We ran r2SCAN on PdV4Se8 [F-43m] and found that its mean Bader effective charge QB of Pd is 0.18 e, its mean Bader effective charge QB of V is 1.38 e and its mean Bader effective charge QB of Se is -0.71 e.
When Na3AgIn2 [Fd-3m] is calculated with r2SCAN, the mean Bader effective charge QB of Na is 0.74 e, the mean Bader effective charge QB of Ag is -0.69 e and the mean Bader effective charge QB of In is -0.76 e.
When zinc-blende CoO is calculated with r2SCAN+U, the mean Bader effective charge QB of Co is 1.29 e and the mean Bader effective charge QB of O is -1.29 e.
We ran r2SCAN+U on CoAlPaO₆ [P312, No. 149] and found that its mean Bader effective charge QB of Co is 1.72 e, its mean Bader effective charge QB of Al is 2.59 e, its mean Bader effective charge QB of Pa is 3.09 e and its mean Bader effective charge QB of O is -1.23 e.
When Sc₂TiRu₅Si₂ [P4/mbm, No. 127] is calculated with r2SCAN, the mean Bader effective charge QB of Sc is 1.63 e, the mean Bader effective charge QB of Ti is 1.41 e, the mean Bader effective charge QB of Ru is -1.21 e and the mean Bader effective charge QB of Si is 0.69 e.
When Mg₂Zr [C2/m, No. 12] is calculated with r2SCAN, the mean Bader effective charge QB of Mg is 0.62 e and the mean Bader effective charge QB of Zr is -1.23 e.
We ran r2SCAN on TiVRh [Cmmm, No. 65] and found that its mean Bader effective charge QB of Ti is 1.29 e, its mean Bader effective charge QB of V is 0.31 e and its mean Bader effective charge QB of Rh is -1.60 e.
When V3Ni [Pm-3n] is calculated with r2SCAN, the mean Bader effective charge QB of V is 0.51 e and the mean Bader effective charge QB of Ni is -1.52 e.
When UVI6 [C2/m] is calculated with r2SCAN+U+rVV10, the mean Bader effective charge QB of U is 1.95 e, the mean Bader effective charge QB of V is 1.22 e and the mean Bader effective charge QB of I is -0.53 e.
We ran r2SCAN+U on Bi₁₂NiO₂₀ [C2, No. 5] and found that its mean Bader effective charge QB of Bi is 1.89 e, its mean Bader effective charge QB of Ni is 1.48 e and its mean Bader effective charge QB of O is -1.21 e.
We ran r2SCAN on Ba₃Pd₂Cu [Pnma, No. 62] and found that its mean Bader effective charge QB of Ba is 1.09 e, its mean Bader effective charge QB of Pd is -1.37 e and its mean Bader effective charge QB of Cu is -0.51 e.
We ran r2SCAN on Y3CuSnS7 [P63] and found that its mean Bader effective charge QB of Y is 2.05 e, its mean Bader effective charge QB of Cu is 0.38 e, its mean Bader effective charge QB of Sn is 1.62 e and its mean Bader effective charge QB of S is -1.16 e.
When Sc2MgIr5B2 [P4/mbm] is calculated with r2SCAN, the mean Bader effective charge QB of Sc is 1.68 e, the mean Bader effective charge QB of Mg is 1.61 e, the mean Bader effective charge QB of Ir is -1.05 e and the mean Bader effective charge QB of B is 0.14 e.
We ran r2SCAN on Sc₄Ir₇Si₆ [Im-3m, No. 229] and found that its mean Bader effective charge QB of Sc is 1.70 e, its mean Bader effective charge QB of Ir is -1.38 e and its mean Bader effective charge QB of Si is 0.48 e.
We ran r2SCAN+rVV10 on AgBiSnSe₄ [Imma, No. 74] and found that its mean Bader effective charge QB of Ag is 0.38 e, its mean Bader effective charge QB of Bi is 1.17 e, its mean Bader effective charge QB of Sn is 1.36 e and its mean Bader effective charge QB of Se is -0.73 e.
When W2Fe5SiB2 [P4/mbm] is calculated with r2SCAN, the mean Bader effective charge QB of W is 0.77 e, the mean Bader effective charge QB of Fe is -0.10 e, the mean Bader effective charge QB of Si is 0.24 e and the mean Bader effective charge QB of B is -0.63 e.